formula  symmetry  case  method  result
GaAl₃N₄  Pm, #6  Pt substituting for Ga (Pt_Ga)  the study of a defect (r2SCAN, against HSE06's band edges)  energy of formation of the defect with the Fermi energy at the gap centre, in the growth limit that favours it 6.84 eV
ZnAlPS  R3m, #160  Ge substituting for S (Ge_S)  the study of a defect (r2SCAN, against HSE06's band edges, with one trapped carrier's self-interaction removed)  energy of formation of the defect with the Fermi energy at the gap centre, in the growth limit that favours it 2.34 eV
SiO2  Ibam  Sb on Si's site  the study of a defect (r2SCAN, against HSE06's band edges)  energy of formation of the defect with the Fermi energy at the gap centre, in the growth limit that favours it 2.41 eV
Ca₂Ge₇O₁₆  P-4b2, #117  Cu substituting for Ca (Cu_Ca)  the study of a defect (r2SCAN, against HSE06's band edges)  energy of formation of the defect with the Fermi energy at the gap centre, in the growth limit that favours it 1.21 eV
Ag2CdSiSe3S  Cm  Mg on Si's site  the study of a defect (r2SCAN+rVV10, against HSE06's band edges)  energy of formation of the defect with the Fermi energy at the gap centre, in the growth limit that favours it 1.61 eV
cuprite Cu₂O  -  Sb substituting for O (Sb_O)  the study of a defect (r2SCAN, against HSE06's band edges)  energy of formation of the defect with the Fermi energy at the gap centre, in the growth limit that favours it 3.69 eV
La₃Ga₅O₁₂  Ia-3d, #230  F in an interstitial position (Fᵢ)  the study of a defect (r2SCAN, against HSE06's band edges)  energy of formation of the defect with the Fermi energy at the gap centre, in the growth limit that favours it 2.37 eV; interstitial incorporation energy of fluorine from its elemental phase, with the Fermi level at the centre of the band gap -1.04 eV
Bi₁₀Mo₃O₂₄  C2, #5  Fe in an interstitial position (Feᵢ)  the study of a defect (r2SCAN, against HSE06's band edges)  energy of formation of the defect with the Fermi energy at the gap centre, in the growth limit that favours it 1.17 eV; interstitial formation energy at mid-gap (elemental reference) 0.23 eV